Computed values

Calculations on an In atom (with a share of the trapped electrons; neighbours O at 2.15, 2.15 and 2.22 Å; nearest metal Zn at 2.67 Å; 3.53 Å from the defect) at interstitial H (charge -1; as a hydroxyl; nearest metals Zn at 2.4 Å, In at 2.5 Å, Zn at 2.5 Å, Zn at 2.9 Å and Ga at 3.1 Å) in reduced-density amorphous InGaZnO₄ (ρ = 4.75 g cm⁻³) with DFT-r2SCAN (remark: such values missed their lab check, which had only other elements; a learned potential made the glass; metals trap two of the electrons, and in HSE06 such forms are almost never as stable as charge +1) yield a quadrupole coupling C_Q of ¹¹⁵In of -294 MHz and a field-gradient asymmetry η of 0.56.